First-principles data

When Ca4MgIn5 (P4/mmm) is calculated with DFT-r2SCAN, the volume is 27 Å³/atom. We ran DFT-r2SCAN on B3Mo3Ru (Cmcm, orthorhombic) and found that its volume is 11 Å³/atom. When AuBaScSe3 (Cmcm, orthorhombic) is calculated with r2SCAN+rVV10, the volume is 25 Å³/atom. We ran r2SCAN+U on Cu2F6NaRb (Pmmm, orthorhombic) and found that its volume is 13 Å³/atom. When AmBiCaO6Sr (P-1, triclinic) is calculated with DFT-r2SCAN, the volume is 15 Å³/atom. We ran DFT-r2SCAN on Sr2HgIrO6 (R-3) and found that its volume is 14 Å³/atom. We ran DFT-r2SCAN on GdHNi2Si (Cmcm, orthorhombic) and found that its volume is 13 Å³/atom. We ran DFT-r2SCAN on H6Pu2Tc (Fm-3m, cubic) and found that its volume is 11 Å³/atom. We ran r2SCAN+U+rVV10 on Br6CrLiTl2 (P2_1/c, monoclinic) and found that its volume is 27 Å³/atom. We ran DFT-r2SCAN on BaCaCu2Si2 (P-3m1, trigonal) and found that its volume is 22 Å³/atom. We ran DFT-r2SCAN on N2RuSr2 (I4/mmm, tetragonal) and found that its volume is 19 Å³/atom. When Au3Ba2Ge4Mg (P-4m2, tetragonal) is calculated with DFT-r2SCAN, the volume is 23 Å³/atom. We ran DFT-r2SCAN on Cs2O4W (Pnma, orthorhombic) and found that its volume is 23 Å³/atom. When PS3Yb (P2_1/c, monoclinic) is calculated with DFT-r2SCAN, the volume is 22 Å³/atom. We ran DFT-r2SCAN on In2NSc6 (Fm-3m, cubic) and found that its volume is 20 Å³/atom. When GaNb4Rh5 (Pmmm, orthorhombic) is calculated with DFT-r2SCAN, the volume is 15 Å³/atom.